Simulation summary

compound	case	functional	remark	result
amorphous SiO2 with 4.1 OH per nm²	full inhibitor layer of 1-hexyne (bound by BuCCH + H* → C6H11*), 1.45 nm² cell, 3.4 molecules per nm²	r²SCAN+rVV10	one patch of a glass that a learned potential made; the slab has a lower form; this layer may not form	energy of the highest occupied electronic state of the slab with respect to the vacuum level -5.32 eV; conduction band minimum of the slab relative to vacuum -1.04 eV
H-terminated Si(100)-(2×1) (one H per dimer atom)	etch step (*O)(*Si)(*SiH)SiH + H(g) → (*O)(*SiH)SiH2 + *Si• (H• breaking the Si-Si back bond; O inserted in one of its back bonds), in-plane cell area of 1.18 nm²	r²SCAN+rVV10	its k-points omit Γ, so the gap may be too wide	energy of the highest occupied state of the initial slab, referenced to vacuum -5.35 eV; lowest unoccupied level of the slab relative to the vacuum level before reaction -3.49 eV; vacuum-referenced energy of the slab's highest occupied state after reaction and desorption of any volatile product -4.81 eV; lowest unoccupied orbital energy ε_LUMO of the slab relative to E_vac (post-step, any volatile product removed) -3.82 eV